Simulation summary

gas-phase ion-pair formation e⁻ + RhH(chd) → RhH⁻ + chd⁺ + e⁻, chd: 1,3-cyclohexadiene; r²SCAN-D4//ωB97X-D3(BJ) (remark: not checked against measurements; the double hybrid and the other functionals disagree); 0 K thermochemical limit for the reaction 9.15 eV
gas-phase dissociative ionization e⁻ + BMe(NH2)2 → BMe(NH2)⁺ + NH2 + 2 e⁻; ωB97M-V//ωB97X-D3(BJ) (remark: not checked against measurements); 0 K thermochemical limit for the reaction 11.44 eV
gas-phase dissociative electron attachment e⁻ + RhH(chd) → Rh(chd) + H⁻, chd: 1,3-cyclohexadiene; r²SCAN-D4//ωB97X-D3(BJ) (remark: not checked against measurements); 0 K thermochemical limit for the reaction 2.42 eV
gas-phase ion-pair dissociation e⁻ + CFBr → CBr⁺ + F⁻ + e⁻; B2GP-PLYP-D3(BJ)//ωB97X-D3(BJ) (remark: not checked against measurements); 0 K thermochemical limit for the reaction 10.25 eV